DFT results

In$_{3}$Ga$_{4}$AlAs$_{8}$ [Pm] by DFT-PBEsol => ΔE$_{f}$ -0.25 eV/atom